{"formula": "copper chromium thiophosphate (CuCrP2S6)", "sg": "#5", "xc": "r²SCAN+rVV10", "density [g/cm³]": 3.22, "energy above competing phases [meV/atom]": 14, "cohesive energy [eV/atom]": 3.83}
{"formula": "anti-La2O3-type trimagnesium dinitride", "xc": "r²SCAN", "density [g/cm³]": 2.93, "energy above competing phases [meV/atom]": 133, "cohesive energy [eV/atom]": 3.73, "experiment": "Mg3N2 (Ia-3): cohesive energy 442.96 kcal/mol (enthalpy of atomisation at 298.15 K); Mg3N2 (Mn2O3 type, Ia-3): density 2.712 g/cm³"}
{"formula": "GaN2Zr4", "sg": "#194", "xc": "r²SCAN", "density [g/cm³]": 6.74, "energy above competing phases [meV/atom]": 105, "cohesive energy [eV/atom]": 6.33, "states at Fermi level [per eV per atom]": 0.74}
{"formula": "HgMgP4Si2", "sg": "#82", "xc": "r²SCAN+rVV10", "density [g/cm³]": 4.05, "energy above competing phases [meV/atom]": -2, "cohesive energy [eV/atom]": 3.63}
{"formula": "Tm13In2", "sg": "P-1", "xc": "r²SCAN", "density [g/cm³]": 9.24, "energy above competing phases [meV/atom]": 54, "states at Fermi level [per eV per atom]": 0.90}
{"formula": "As2CuGa3Te2", "sg": "#115", "xc": "r²SCAN", "density [g/cm³]": 5.64, "energy above competing phases [meV/atom]": 16, "cohesive energy [eV/atom]": 3.22}
{"formula": "12R-Rb2LiFeF6", "sg": "R-3m", "xc": "r²SCAN+U", "density [g/cm³]": 4.05, "energy above competing phases [meV/atom]": -9}
{"formula": "Fe14ZnGe", "sg": "Cmmm", "xc": "r²SCAN", "density [g/cm³]": 7.99, "energy above competing phases [meV/atom]": 23, "cohesive energy [eV/atom]": 4.43, "states at Fermi level [per eV per atom]": 0.47}
{"formula": "BaO2Tl2", "sg": "#166", "xc": "r²SCAN+U+rVV10", "density [g/cm³]": 8.63, "energy above competing phases [meV/atom]": 28}
{"formula": "AlSbTeZn", "sg": "#25", "xc": "r²SCAN+rVV10", "density [g/cm³]": 4.93, "cohesive energy [eV/atom]": 3.01}
{"formula": "gadolinium scandium oxide (GdScO3)", "sg": "#62", "xc": "r²SCAN", "density [g/cm³]": 6.65, "energy above competing phases [meV/atom]": -6, "cohesive energy [eV/atom]": 7.10, "experiment": "density 6.638 g/cm³ (perovskite, from unit-cell volume)"}
{"formula": "AlGaRh2", "sg": "#225", "xc": "r²SCAN", "density [g/cm³]": 9.41, "energy above competing phases [meV/atom]": 2, "cohesive energy [eV/atom]": 5.27, "states at Fermi level [per eV per atom]": 0.25}
{"formula": "MgTiN2", "sg": "R-3m", "xc": "r²SCAN", "density [g/cm³]": 4.26, "energy above competing phases [meV/atom]": -119, "cohesive energy [eV/atom]": 5.56}
{"formula": "B32C16La16Pd31Sb", "sg": "#121", "xc": "r²SCAN", "density [g/cm³]": 7.89, "energy above competing phases [meV/atom]": 68, "cohesive energy [eV/atom]": 5.89, "states at Fermi level [per eV per atom]": 0.35}
{"formula": "Bi6O20SrV4", "sg": "#2", "xc": "r²SCAN+U", "density [g/cm³]": 6.70, "energy above competing phases [meV/atom]": -13}
{"formula": "AcHf4N6", "sg": "Cmcm", "xc": "r²SCAN", "density [g/cm³]": 11.71, "energy above competing phases [meV/atom]": -70, "cohesive energy [eV/atom]": 7.10, "states at Fermi level [per eV per atom]": 0.13}